Calculated properties

Formula & Symmetry & System & Theory & Result \\
\hline
Ag$_3$SbO$_4$ & P4$_1$22 & - & HSEsol & calculated minimum direct band gap 1.47 eV; volumetric mass density 7.80 g/cm3; decomposition energy (negative if stable) 13 meV atom⁻¹ \\
Cd(NH$_2$)I & Pmma & - & r²SCAN+D4 & volumetric mass density 4.56 g/cm3; decomposition energy (negative if stable) 6 meV atom⁻¹ \\
CdGe2O5 & P-1 & - & r²SCAN & electronic part of the relative permittivity (ε$_{el}$) 3.90; frequency of the lowest Γ-point optical mode 68 cm⁻¹; max. Gamma-point phonon frequency (incl. LO/TO splitting) 860 cm⁻¹; frequency of the softest polar mode 83 cm⁻¹; birefringence in the static limit 0.543 \\
orthorhombic magnesium germanium nitride & Pna2$_1$ & - & r²SCAN & atomic volume 11.8 Å³/atom \\
Ba2HgO2Cl2 & C2/m & - & HSEsol, of the electrons alone, at long wavelengths & refractive index anisotropy (Δn) 0.054; optical index n 1.831 \\
BiGaO$_3$ & Pcca & - & HSE06 & calculated minimum direct band gap 3.18 eV; calculated band gap including spin-orbit coupling 2.96 eV; volumetric mass density 7.74 g/cm3; decomposition energy (negative if stable) 15 meV atom⁻¹ \\
Sr2Ca3Bi4 & P21/c & (30-2) surface & r²SCAN+rVV10 & γ$_{surf}$ 0.69 J/m² \\
Ba$_2$Mg$_3$F$_{10}$ & C2/m & - & r²SCAN & volumetric mass density 4.51 g/cm3; decomposition energy (negative if stable) -3 meV atom⁻¹; cohesive energy E$_c$ 5.19 eV atom⁻¹ \\